{"formula": "BaPt4In6(001)", "sg": "I-42m", "case": "10.0 Å thick film", "xc": "DFT-HSE06", "vacuum work function [eV]": 4.0}
{"formula": "Rb2TiCl4Br2(100)", "sg": "I4/mmm", "case": "14.3 Å thick film", "xc": "r²SCAN+D3(BJ)-ATM", "electron affinity χ [eV]": 4.9}
{"formula": "Ba3LaO4(010)", "sg": "C2/m", "case": "9.4 Å thick film", "xc": "HISS", "remark": "doubtful: it includes the strain energy of another functional's geometry", "surface formation energy [J m⁻²]": 0.8}
{"formula": "permingeatite (Cu3SbSe4)", "case": "point defect Te_Cu (site 2 of 2), substituted fraction x = 1/12", "xc": "N12", "remark": "doubtful: it includes the strain energy of another functional's geometry", "substitution energy [eV]": 1.6}
{"formula": "SrAlSiH(11-20)", "sg": "P3m1", "case": "4.2 Å thick film", "xc": "evGW0@r²SCAN", "computed lowest direct bandgap [eV]": 2.648}
{"formula": "TiW7", "sg": "P4/mmm", "case": "point defect Hf_Ti, substituted fraction x = 1/4", "xc": "DFT-HSE06", "substitution energy [eV]": 0.8}
{"formula": "Yb2H2BrCl", "sg": "P4mm", "xc": "DFT-r2SCAN", "remark": "doubtful: two programs disagree under PBEsol", "computed bandgap energy [eV]": 0.7}
{"formula": "delta-FeAl3Si2", "sg": "Pbcn", "case": "point defect Zn_Si, substituted fraction x = 1/8", "xc": "DFT-PBEsol", "remark": "doubtful: the average over energy may be far from the value at the Fermi level itself, and can even change the other way", "density of states N(E) averaged over approximately EF ± 0.4 eV [states/eV per atom]": 0.311}
{"formula": "BaMnP2Se8(10-10)", "sg": "P-3", "case": "10.5 Å thick film", "xc": "WC", "largest local spin magnetic moment μ_spin [μ_B]": 3.206}
{"formula": "Fe2Co(110)", "sg": "I4/mmm", "case": "5.9 Å thick film", "xc": "DFT-r2SCAN", "surface formation energy [J m⁻²]": 2.7}
{"formula": "VTaCSe2", "case": "Br substituting for Se (next to 3 Ta) in a sheet, 25% Br", "xc": "DFT-HSE06", "density of states N(E) averaged over approximately EF ± 0.4 eV [states/eV per atom]": 0.233}
{"formula": "NbWAl10", "sg": "P312", "case": "point defect Hg_Al (site 2 of 5), substituted fraction x = 1/40", "xc": "SCAN", "remark": "doubtful: it includes the strain energy of another functional's geometry", "substitution energy [eV]": 1.6}
{"formula": "Li2AgAsS4(100)", "sg": "I-42m", "case": "11.1 Å thick film", "xc": "DFT-HSE06", "computed lowest direct bandgap [eV]": 2.387}
{"formula": "Ta4Mo3Ir", "sg": "Pmmm", "xc": "r²SCAN+SOC", "remark": "doubtful: the average over energy may be far from the value at the Fermi level itself, and can even change the other way", "density of states N(E) averaged over approximately EF ± 0.4 eV [states/eV per atom]": 0.513}
{"formula": "Y2Au3AgGa4", "sg": "P-4m2", "case": "point defect Au_Y^{0}, 30-atom supercell, referenced to the pure elements", "xc": "DFT-r2SCAN", "E_f [eV]": 3.5}
{"formula": "K2LaReN4", "sg": "I-4", "case": "(100) surface, 15.2 Å film", "xc": "optPBE-vdW", "remark": "doubtful: it includes the strain energy of another functional's geometry", "surface formation energy [J m⁻²]": 0.4}
{"formula": "Rb2AgBr3", "sg": "Pnma", "case": "neutral Ag vacancy, 48-atom cell", "xc": "DFT-r2SCAN", "largest local spin magnetic moment μ_spin [μ_B]": 0.094}
{"formula": "CaMg6VO8", "sg": "P4/mmm", "xc": "DFT-HSE06", "computed occupied-unoccupied gap [eV]": 2.317, "largest local spin magnetic moment μ_spin [μ_B]": 2.619}
{"formula": "Cu4Zn3Al2(10-10)", "sg": "P-3m1", "case": "10.8 Å thick film", "xc": "DFT (LDA)", "density of states N(E) averaged over approximately EF ± 0.2 eV [states/eV per atom]": 0.316}
{"formula": "FeSO4(100)", "sg": "Pmn21", "case": "5.9 Å thick film", "xc": "DFT-HSE06", "remark": "not the ground state", "mean nearest-neighbour distance [Å]": 1.559, "extent of the slab's atomic coordinates along the surface normal [Å]": 5.188, "minimum atomic pair distance r_min [Å]": 1.457}
{"formula": "Mg3Y3PdCu2(10-10)", "sg": "P-62m", "case": "19.2 Å thick film", "xc": "DFT-PBEsol", "vacuum work function [eV]": 3.2}
{"formula": "Ba2LaTaO6", "sg": "R-3", "case": "point defect Na_Ta, substituted fraction x = 1/4", "xc": "DFT-r2SCAN", "computed widest DOS gap near the Fermi level EF [eV]": 3.053, "computed occupied-unoccupied gap [eV]": 0.000}
{"formula": "ordered In0.6Ga0.4As0.2Sb0.8(010)", "sg": "Cm", "case": "4.4 Å thick film", "xc": "DFT-r2SCAN", "mean nearest-neighbour distance [Å]": 2.600, "extent of the slab's atomic coordinates along the surface normal [Å]": 3.335, "minimum atomic pair distance r_min [Å]": 2.435}
{"formula": "Ca3InO", "sg": "Pm-3m", "xc": "HSE12s", "computed bandgap energy [eV]": 0.0}